Calculated properties

compound & space group & functional & remark & formation energy per atom [eV/atom] \\
\hline
Fe-Ga-Zn compound Fe$_{3}$GaZn$_{2}$ & P4/mmm & DFT (r2SCAN) & - & 0.08 \\
yttrium scandium phosphide (YSc$_{2}$P$_{3}$) & I4/mmm & hybrid DFT (HSE06) & doubtful: it includes the strain energy of another functional's geometry & -1.70 \\
AsSeO & I4/mmm & PBEsol+D3(BJ) & - & -0.46 \\
calcium zirconium lead oxide (CaZrPb$_{2}$O$_{6}$) & F$\bar{4}$3m & hybrid DFT (HSE06) & - & -2.04 \\